First-principles data

Calculations on Sn3Si2GeO12 (space group P1) with GGA-PBE yield a mixing energy relative to SnSiO4 and SnGeO4 in the P2 structure of 2.918 meV atom⁻¹.